[r²SCAN+rVV10] AlN(0001) with 0.75 F per top-layer Al atom, surface F atom (bonded to Al, and to Ga of the adsorbate; 0.1 Å below the adsorbate-free surface's top heavy atom; one of 2 alike) beside reacted GaMe3 (split into C2H6Ga (on Al and F) and CH3 (on Al)), adsorption density 1.00 nm⁻² (remark: the slab has an unscreened polarization field; other products may be lower): F–Al bond length = 1.73 Å, fluorine–gallium bond distance to the adsorbate = 2.00 Å
[r²SCAN] bixbyite yttria, (Ge_Y–Ge_Y) defect complex, most stable geometry for each charge state (remark: not checked against measurements): lowest eigenvalue of the elastic dipole tensor in charge state +2, with the Fermi level at the VBM (positive for lattice expansion) = -24.5 eV, elastic dipole P_mid (intermediate eigenvalue, positive for outward expansion of the crystal), charge +2, EF = VBM = -20.3 eV, maximum eigenvalue of the elastic dipole tensor Pij for q = +2 and EF = E_VBM (positive = expansive) = -12.1 eV
[binary-encounter-Bethe (BEB) theory on G0W0 levels//ωB97X-D3(BJ)] gaseous CoCp(C2H4)2, name: (cyclopentadienyl)bis(ethylene)cobalt (remark: not checked against measurements): total electron-impact ionization cross section at 8 eV = 0.183 Å², total electron-impact ionization cross section at 10 eV = 1.05 Å², total electron-impact ionization cross section at 12 eV = 2.46 Å², total electron-impact ionization cross section at 15 eV = 5.30 Å², total electron-impact ionization cross section at 20 eV = 11.0 Å², total electron-impact ionization cross section at 30 eV = 19.6 Å²
[ωB97M-V/C-PCM//B3LYP-D4] Si–O bond cleavage in Si(OH)3-OSi(OH)3 (a cluster model of SiO2) by HF in aqueous solution, associative pathway, 3 additional explicit waters, etchant concentration 1 mol/L (remark: this method missed its lab check): free energy of the pre-reaction complex with respect to the isolated reactants at 25 °C = 9.3 kJ mol⁻¹
[LDA] Al-doped wurtzite ZnO with Al on 12.5% of cation sites and charge-compensating vacancies on 6.25% of cation sites, zero external stress, single Zn39Al6O48 SQS cell, lowest-lying free (unconstrained) switching path found, 48-f.u. cell (remark: not checked against measurements): energy barrier for polarization reversal = 34.1 meV per formula unit
[HSE06] HfO2/SiO2/(001) Si heterostructure, Hf atom (bonded to 6 O at 1.97 to 2.20 Å; 4.9 Å into the amorphous HfO2 from the SiO2/HfO2 interface nearest the channel's upper face) in a stack (remark: one small model of the interface): q_Hf (IAO, ground state) = 1.56 e
[RPBE ΔSCF on r²SCAN+rVV10 geometries] bare W(110), surface W atom (bonded to 10 W, and to Cl of the adsorbate; level with the adsorbate-free surface's top heavy atom; one of 4 alike) beside intact adsorbed Si2Cl6, coverage 0.88 per nm² (remark: its lab check passed, but had no case like this; at best metastable, as a reacted form is lower): W 4f7/2 binding energy (referenced to the Fermi level, calibrated to one measured line) = 31.22 eV, W 4f7/2 core-level shift with respect to the substrate line = -0.17 eV
[r²SCAN on PBEsol geometries] tantalum metal (Im-3m, #229), randomly distributed I_Ta substitutional defects, defect-to-lattice-site ratio 6.0:100: g(EF), electronic density of states per atom at the Fermi level = 1.0 states/(eV atom)
[r²SCAN] amorphous In-Ga-Zn oxide (In:Ga:Zn = 3:1:1), O atom (bonded to 2 In and 1 Ga; 3.73 Å from the defect) at an O vacancy (charge +2; the missing O was bonded to 2 In and 1 Ga; nearest metals Ga at 1.7 Å, In at 2.1 Å, In at 2.3 Å, In at 3.2 Å and Ga at 3.3 Å) (remark: such values missed their lab check; a learned potential made the glass): ¹⁷O quadrupole coupling constant (C_Q) = 5.78 MHz, η (EFG) = 0.61
[HISS] As_Ga near the Al2O3/In0.5Ga0.5As(110) interface, 9.1 Å into In0.5Ga0.5As from interface 2, lower (110) face of In0.5Ga0.5As against Al2O3, site bonded to 4 As (remark: one site in one model; the same calculation in HSE06 missed its lab check): effective correlation energy U_eff at charge state +1 = 0.38 eV
[rev-vdW-DF2] the reaction CH3CH2I* → CH2CH2I* + H* on Ru(0001) precovered with 2.0 CH2CHCHCH2 per nm², 1.02 nm² cell (remark: this method missed its lab check on clean surfaces' barriers; an adsorbed state may be short-lived; the saddle is mainly another motion than the bond's breaking; further bonds break past the saddle; the top lies below the separated reactants or products): reverse barrier referenced to the products adsorbed separately = -0.07 eV
[r²SCAN with half a core hole] InGaZnO4 (amorphous, quench rate = 3 K/ps), O atom (neighbours Ga at 1.90 Å (which has 4 O), In at 2.18 Å (5 O), In at 2.27 Å (6 O), In at 2.27 Å (5 O)), defect-free quenched configuration #3, spectral broadening 1 eV, measured ZnO peak used as the energy calibration standard (remark: not checked against measurements; a learned potential made the glass): O K-edge σ_abs at peak 1 of 3 = 1.16 Mb, X-ray absorption cross-section σ at the 2nd of 3 O K-edge peaks = 0.95 Mb, O K-edge XANES intensity at the top of peak 3 of 3 (as a cross section) = 0.44 Mb